1. chalcopyrite CuAlSe2 (space group I-42d), (110) surface: the study of adsorption in HSE06+D4 (starting from r2SCAN's structures) energy of adsorption of sulfur from D4-corrected HSE06 0.36 eV